We ran DFT-PBEsol on a Pb substitutional on Sn in Bi2Ga2Sn [I4/mmm, #139] (1 out of 5) and found that its a-axis lattice constant is 3.832 Å, its lattice parameter c is 17.50 Å, its average bond length at the dopant site (8 nearest neighbors) is 3.352 Å and its volume change per atom is 0.584 %.